Simulation summary

Task: estimate the PBEsol on HSE06 geometries result for the complex formed by a vacant carbon site and fluorine on the carbon site in 4H-silicon carbide (4H polytype, charge 0, spin 1/2, on the quasi-cubic site of C and the quasi-cubic site of C, about C1 symmetry, nucleus: Si with 3 C at 1.83 to 1.86 Å, with the most spin).
Answer: site spin magnetisation (Voronoi-cell integration) 0.363 electrons

Q: What does r²SCAN on HSE06 geometries give for gold on the silicon site in β-silicon nitride (P6_3/m) (charge -2, spin 1/2, about C1 symmetry, nucleus: Si with 4 N at 1.65 to 1.75 Å, 3.17 Å from the atom with the most spin)?
A: The site spin magnetisation (Voronoi-cell integration) is 0.006 electrons.

Q: What does r²SCAN on HSE06 geometries give for interstitial W in diamond cubic Si (Fd-3m) (charge +1, spin 1/2, about C3v symmetry, nucleus: Si with 4 Si at 2.34 to 2.35 Å, 4.84 Å from the atom with the most spin) (remark: sensitive to the k-mesh)?
A: The site spin magnetisation (Voronoi-cell integration) is 0.050 electrons.

Task: estimate the PBEsol on HSE06 geometries result for interstitial iron in alpha-quartz silica (P3_221) (charge +1, spin 3/2, about C2 symmetry, nucleus: Si with 4 O at 1.60 to 1.65 Å, 2.94 Å from the atom with the most spin, mean of 2 alike).
Answer: site spin magnetisation (Voronoi-cell integration) -0.003 electrons

Task: estimate the r²SCAN on HSE06 geometries result for the complex formed by interstitial hydrogen and lanthanum on the hafnium site in baddeleyite-type hafnium oxide (charge -1, spin 1/2, about C1 symmetry, nucleus: Hf with 7 O at 2.07 to 2.27 Å, 3.15 Å from the atom with the most spin) (remark: this charge is never the stable one).
Answer: site spin magnetisation (Voronoi-cell integration) 0.179 electrons

Task: estimate the HSE06 result for the complex formed by interstitial hydrogen and boron on the germanium site in zinc-blende Si0.5Ge0.5 (an ordered alloy, charge -1, spin 1/2, about C3v symmetry, nucleus: Si with 1 B at 2.05 Å and 3 Ge at 2.40 to 2.44 Å, 4.05 Å from the atom with the most spin, mean of 3 alike) (remark: this charge is never the stable one; probably depends on the cell's size).
Answer: site spin magnetisation (Voronoi-cell integration) 0.010 electrons, site-projected net spin of s character (PAW sphere) -0.001 electrons and integrated d spin density inside the atomic PAW sphere 0.002 electrons

Q: What does HSE06 give for the complex formed by interstitial hydrogen and aluminum on the silicon site in sinoite (disilicon dinitride oxide) (charge +1, spin 1/2, about C1 symmetry, nucleus: Al with 1 O at 1.68 Å and 3 N at 1.78 to 1.93 Å, part of the defect, 1.88 Å from the atom with the most spin)?
A: The site spin magnetisation (Voronoi-cell integration) is -0.003 electrons, the site-projected net spin of s character (PAW sphere) is -0.003 electrons, the integrated p spin density inside the atomic PAW sphere is -0.005 electrons and the integrated d spin density inside the atomic PAW sphere is 0.001 electrons.

Q: What does PBEsol on HSE06 geometries give for a vacancy of Ge next to a vacancy of Ge in diamond-cubic Ge (Fd-3m) (at the measured lattice, charge -2, spin 1, about C2h symmetry, nucleus: Ge with 4 Ge at 2.45 to 2.46 Å, 6.71 Å from the atom with the most spin, mean of 2 alike) (remark: the ground state is unsure; probably depends on the cell's size)?
A: The site spin magnetisation (Voronoi-cell integration) is 0.011 electrons.

Q: What does DD-PBE0 on HSE06 geometries give for lanthanum on the zirconium site in monoclinic zirconia (charge 0, spin 1/2, about C1 symmetry, nucleus: La with 7 O at 2.25 to 2.44 Å, part of the defect, 2.37 Å from the atom with the most spin) (remark: a lower, rearranged state exists)?
A: The site spin magnetisation (Voronoi-cell integration) is 0.023 electrons.

Q: What does DD-PBE0 on HSE06 geometries give for a vacancy of O next to interstitial H in HfSiO4 (I41/amd) (charge 0, spin 1/2, about Cs symmetry, nucleus: Si with 4 O at 1.62 Å, 7.27 Å from the atom with the most spin) (remark: this charge is never the stable one)?
A: The site spin magnetisation (Voronoi-cell integration) is 0.003 electrons.

Task: estimate the HSE06 result for Se on O's site in InGaZnO4 (P2/m) (Ga and Zn ordered in rows, charge +1, spin 1/2, on the O site with 2 Ga and 2 Zn at a mean 2.03 Å, about Cs symmetry, nucleus: Ga with 3 O at 1.81 to 1.88 Å and 1 Se at 2.33 Å, 2.33 Å from the atom with the most spin, mean of 2 alike) (remark: this charge is never the stable one).
Answer: site spin magnetisation (Voronoi-cell integration) -0.004 electrons, site-projected net spin of s character (PAW sphere) -0.002 electrons and integrated p spin density inside the atomic PAW sphere -0.005 electrons